Calculated properties

trigonal Ba1 O6 W1 Zr1 (space group No. 149)
functional: r2SCAN
mean electron effective mass: 2.31 m_e

monoclinic Cs1 Li1 Mg1 S2 (space group No. 12)
functional: r2SCAN
mean electron effective mass: 0.38 m_e

hexagonal Ag1 Na1 S1 (space group No. 194)
functional: PBEsol+D3(BJ)
remark: doubtful: it relaxed to a cell whose proportions differ from the given one's by over 8%
mean electron effective mass: 0.05 m_e

monoclinic Br6 F3 La1 Lu1 Y1 (space group No. 8)
functional: rVV10
mean electron effective mass: 0.88 m_e

orthorhombic lutetium orthotantalate (space group No. 63)
functional: MVS
mean electron effective mass: 0.54 m_e

In5PAs3Sb (space group Imm2)
functional: LAK
mean electron effective mass: 0.04 m_e

orthorhombic Ag2 Hg1 Se4 Si1 (space group No. 31)
functional: r2SCAN
mean electron effective mass: 0.09 m_e

orthorhombic ordered Cs$_{0.5}$Rb$_{0.5}$Li$_{2}$Sb (space group No. 25)
functional: HSE06
mean electron effective mass: 0.25 m_e

tetragonal As1 Li2 Se4 Tl1 (space group No. 121)
functional: r2SCAN
mean electron effective mass: 1.48 m_e

monoclinic Br1 Cl1 H2 Li4 O2 (space group No. 6)
functional: r2SCAN
mean electron effective mass: 0.50 m_e

trigonal Al1 Br1 Hg1 S1 (space group No. 156)
functional: r2SCAN
mean electron effective mass: 0.37 m_e

cubic aluminum orthoniobate (space group No. 216)
functional: mBEEF
remark: doubtful
mean electron effective mass: 0.70 m_e

tetragonal O6 Sc1 Sr2 Ta1 (space group No. 87)
functional: PBEsol
mean electron effective mass: 0.71 m_e

triclinic S2 Se1 Te3 Zn6 (space group No. 1)
functional: r2SCAN
mean electron effective mass: 0.14 m_e

trigonal Fe2 O6 Sr1 (space group No. 162)
functional: HSE06
remark: not the ground state; doubtful
mean electron effective mass: 2.54 m_e

cubic Li3 P1 Te4 (space group No. 215)
functional: HSE06
mean electron effective mass: 0.69 m_e

monoclinic Cu2 O2 Sn1 (space group No. 15)
functional: HISS
mean electron effective mass: 0.35 m_e

tetragonal Cd1 Cs1 P1 (space group No. 129)
functional: TM
mean electron effective mass: 0.30 m_e

monoclinic ordered TlHf$_{0.5}$Zr$_{0.5}$S$_{2}$Cl (space group No. 6)
functional: BEEF-vdW
mean electron effective mass: 1.05 m_e

CsNa4Cl5 (space group Immm)
functional: PBEsol
mean electron effective mass: 0.41 m_e

tetragonal Ag1 Al1 In4 Se8 (space group No. 111)
functional: LDA
remark: doubtful: the gap is so narrow that the bands may be inverted
mean electron effective mass: 0.08 m_e

Na2AsF5 (space group I4mm)
functional: SCAN+rVV10
mean electron effective mass: 0.99 m_e

orthorhombic As1 In3 P2 (space group No. 31)
functional: r2SCAN
mean electron effective mass: 0.05 m_e

monoclinic ordered PbHf$_{0.5}$Ti$_{0.5}$O$_{3}$ (space group No. 8)
functional: PBEsol+U
mean electron effective mass: 0.37 m_e